Computed values

r2SCAN+rVV10 predicts that wurtzite ZnO with Be on 4.17% of the cation sites (stress-free, one quasi-random Zn46Be2O48 cell) (remark: not checked against measurements) has an electromechanical coupling coefficient k_t² of 8.1 %.

RPBE//r2SCAN+rVV10 predicts that the reaction La* + Al(CH3)3(g) → [1 Al in La's place]* + La(CH3)3(g) at a top La atom (originally bonded to 6 O) on pristine hexagonal La2O3(0001) (in-plane supercell area: 1.20 nm2) (remark: not checked against measurements) has a calculated reaction energy of the conversion reaction of 3.37 eV.

r2SCAN+rVV10 predicts that one Mo atom on free-standing monolayer 1H-MoS2 with Re in place of one Mo (remark: this method missed its lab check) has an energy at the top of the pass-through barrier, relative to the atom far from the sheet of -0.16 eV, an E_f of the penetration transition state (μ_Mo = bulk Mo) of 5.83 eV and a transition-state energy for passing through the sheet, relative to an adatom on the pristine sheet of 1.02 eV.

GGA-PBEsol gives the (312) twin boundary in rutile SnO2 (remark: from thin grains and few k-points, so it can be tenths of an eV off; the two grains' band edges are offset, which narrows the gap; a lower structure may exist; may depend on the cell's size) a highest occupied state energy referenced to the bulk valence-band maximum of 0.38 eV and a lowest unoccupied level relative to the bulk CBM of -0.19 eV.

LAK + Landauer transport predicts that the fcc Rh(111) / 1 atomic plane of bcc Mo(110) / fcc Rh(111) junction (stacking sequence from the bottom, 6:5:6 surface-cell match, coherency strain at most 3%, relative azimuthal rotation of close-packed rows between neighbours 19° then 19°, twin relationship between the leads) (remark: the same calculation in r2SCAN missed its lab check on sharp joins of pure metals; an idealized interface; a layer is distorted or partly rebuilt) has a resistance-area product of 0.886 fΩ m², an average electron reflection coefficient of 66.7 % and a Landauer G/A of 0.7532 ×10¹⁵ S/m².

r²SCAN predicts that the Ti interstitial (Ti_{i}) in beta-silicon nitride (P63/m) (global-minimum configuration found for each charge state) (remark: not checked against measurements) has a relaxation volume ΔV_rel of the +1 charge state, Fermi energy at the valence band edge of 3.0 Å3 and a charge-state +1 relaxation volume, Fermi level pinned to the conduction band edge of 5.3 Å3.

r²SCAN predicts that an O atom (bonded to 1 In, 1 Ga and 1 Zn; 3.90 Å from the defect) at interstitial H (charge +1; as a hydroxyl; nearest metals Ga at 2.3 Å, Ga at 2.6 Å, In at 2.8 Å, In at 3.1 Å and In at 3.1 Å) in amorphous InGaZnO4 (cooled at 3 K/ps) (remark: not checked against measurements; a learned potential made the glass; without the cell's charged background, about 0.2 eV higher per unit of positive charge; with the core hole its sign may differ) has an initial-state O 1s core-level binding energy shift relative to the O average in the defect-free film of -0.46 eV and an O 1s binding energy shift in the initial-state approximation, relative to the same atom without the defect of 0.08 eV.

r2SCAN+rVV10 predicts that zinc blende Ga0.75Sc0.25N doped with 2.08% Y on the cation sites (zero pressure, one Ga35Sc12YN48 SQS) has a Q_Bader(Ga), mean of 1.62 e, a Q_Bader(Sc), mean of 1.88 e, a Q_Bader(Y), mean of 1.95 e and a Q_Bader(N), mean of -1.70 e.

LAK + defect scattering theory predicts that a La self-interstitial (La_{i}) in Al2La (Fd-3m) (displacing one Al atom from its lattice site) (remark: not checked against measurements; less reliable, as a host atom has left its site) has a specific residual resistivity (dilute limit) of 83.9 μΩ cm per at.%.

DD-r2SCAN predicts that the B interstitial (B_{i}) in monoclinic hafnium dioxide (μ_tot(q = +1) = 0 μB, μ_tot(q = 0) = 1 μB) (remark: one charge is never the lowest (negative U); the host also self-traps holes; such values missed their lab check) has an emission linewidth at 0 K for hole capture by the 0 charge state of 0.65 eV.

r2SCAN+rVV10 predicts that a C atom (bonded to 2 H, C and Ru) of intact adsorbed (2,4-dimethylpentadienyl)(ethylcyclopentadienyl)ruthenium on dried amorphous SiO2, with strained, exposed Si and 1.4 free OH per nm² (coverage 0.69 per nm²) (remark: one small patch, and a learned potential made the glass; the surface is metastable, as it has a lower form) has a C-H bond length (min) of 1.08 Å, a maximum bond distance r_max(C–H) of 1.09 Å, a C-C bond distance of 1.41 Å, a C-Ru bond distance of 2.21 Å and a height above the topmost non-hydrogen atom of the adsorbate-free surface of 1.2 Å.

rev-vdW-DF2 predicts that CH adsorbed on Si-terminated CoSi2(111) precovered with 16.1 Si per nm² (1.12 nm² cell) has a shortest interfacial C–Si bond, adsorbate C to surface Si of 1.90 Å and a d_C–H of the adsorbed species of 1.10 Å.

r²SCAN gives a Zn atom (bonded to 4 O; 3.20 Å from the defect) at interstitial H (charge -1; as H on metal; nearest metals Zn at 1.6 Å, Zn at 1.8 Å, Zn at 2.8 Å, Zn at 3.2 Å and Ga at 3.3 Å) in non-crystalline Ga-Zn oxide of metal composition Ga:Zn = 1:2 (remark: not checked against measurements; a learned potential made the glass; usually not the lowest form at this charge; includes a lasting rearrangement of the glass; without the cell's charged background, about 0.2 eV higher per unit of positive charge; with the core hole its sign may differ) an initial-state Zn 1s core-level binding energy shift relative to the Zn average in the defect-free film of 0.03 eV and a Zn 1s binding energy shift in the initial-state approximation, relative to the same atom without the defect of -0.37 eV.

ωB97X-D3(BJ) predicts that gaseous RhMe⁺ (doublet, cation of: methylrhodium) has a Rh Hirshfeld charge of 0.86 e, a sum of Hirshfeld atomic charges over the CH3 ligand of 0.14 e, a Hirshfeld atomic spin population of rhodium of 1.15 and a CH3 spin population (Hirshfeld) of -0.15.

HSE06 (relaxed in HSE06) predicts that interstitial H in amorphous In-Zn oxide (In:Zn = 1:1) (162-atom sample no. 1, Fermi level at the conduction band minimum, against ½H2) (remark: a learned potential made the glass; not checked against measurements) has a defect formation energy at the lowest-energy site, q = +1 of -1.18 eV and a formation energy at the energetically preferred site for net charge -1, taking only the hydride form for the -1 state of 0.89 eV.

transition-state theory on rev-vdW-DF2//r2SCAN+rVV10 gives AlCl3 adsorbed on a full inhibitor layer of butanethiol (bound by BuSH → C4H9S* + ½ H2; 6.1 per nm²) on Cu(111) (clean surface) (1.48 nm² periodic slab model) (remark: not checked against measurements; with estimated vibrations) a log10 of the molecular desorption rate constant in s⁻¹ at 150 °C of 12.9.

optB86b-vdW predicts that double-layer ZrSe2 with a 180° interlayer rotation and atomic planes stacked AbC CbA from bottom to top (4 GPa out-of-plane compression, bottom-to-top site notation, anions capitalized) (remark: not checked against measurements; sensitive to the choice of valence shells) has a relative enthalpy H_rel (reference: AbC AcB stacking) of 209.74 meV per unit cell and an interlayer separation measured between the facing planes of atoms of 3.171 Å.

optB88-vdW//rev-vdW-DF2 gives the reaction CHCHC(O)CHC* → CCHC(O)CHC* + H* on Ru(0001) (remark: not checked against measurements) a ΔE of reaction with adsorbates at infinite separation of -0.25 eV.

GGA-PBEsol gives buckhornite (Pb2BiAuTe2S3) (r2SCAN-optimized geometry with lattice parameters a < c < b) (remark: without dispersion, so weakly bound layers or chains may lie too far apart) a Sharvin conductance per unit area through the (111) plane of 0.110 ×10¹⁵ S/m².

r²SCAN predicts that an O atom (bonded to 2 In and 2 Zn at 2.02 to 2.25 Å) in amorphous InGaZnO_x (In/Ga/Zn molar ratio 2/1/2) (defect-free, melt-quenched sample 2) (remark: such values missed their lab check; a learned potential made the glass; the sign means little, as η is near 1) has a ¹⁷O C_Q of -2.42 MHz and a quadrupolar asymmetry of 0.91.

transition-state theory with Eckart tunneling on PBE0-D3(BJ)//ωB97X-D3(BJ) gives NbF5 + SiH2Cl2 → Nb(SiHCl2)F4 + HF (silylation, gas phase) (remark: not checked against measurements) a log10 k at 100 °C (high-pressure limit, k in cm³ molecule⁻¹ s⁻¹) of -36.3, a log10 k at 200 °C (high-pressure limit, k in cm³ molecule⁻¹ s⁻¹) of -31.7, a log10 k at 300 °C (high-pressure limit, k in cm³ molecule⁻¹ s⁻¹) of -28.6 and a log10 k at 400 °C (high-pressure limit, k in cm³ molecule⁻¹ s⁻¹) of -26.4.

HSE gives Hg on Zr's site in monoclinic ZrO2 (P21/c) (net spin 1 μB at charge -1 and 0 μB at charge -2) (remark: one charge is never the lowest (negative U)) a mass-weighted structural difference ΔQ = (Σ m_i ΔR_i²)^½ between charge states -1 and -2 of 2.92 amu^½ Å and a largest atomic displacement between the -1 and -2 charge states of 0.15 Å.

harmonic transition-state theory on r2SCAN+rVV10//rev-vdW-DF2 gives the elementary step CH2C(O)CC(CH)O* + O* → CH2C(O)CC(C)O* + OH* on Mo(110) (remark: the same calculation in rev-vdW-DF2 missed its lab check on barriers) a log₁₀(k_1/s⁻¹), forward step, per site with θ = 1 for each adsorbed reactant, T = 200 °C of -1.8, a log₁₀(k_1/s⁻¹), forward step, per site with θ = 1 for each adsorbed reactant, T = 300 °C of 0.7, a log₁₀(k_1/s⁻¹), forward step, per site with θ = 1 for each adsorbed reactant, T = 400 °C of 2.4 and a log10 of the reverse rate constant in s⁻¹ at 300 °C, per site at unit coverages of 7.4.

one-shot HSE06 on r2SCAN+rVV10 orbitals and geometries gives an isolated slab of 4 cation layers cleaved from bulk α-Al2O3 (corundum, R-3c) along the (11-20) plane (Miller indices referred to a 4.8 × 4.8 × 13.0 Å cell, clean surface) (remark: not checked against measurements; the k-mesh can miss a band edge) an ionization energy averaged over both surfaces of 8.09 eV, an electron affinity χ (two-surface average) of 3.11 eV and a theoretical bandgap energy (counting any surface states) of 4.98 eV.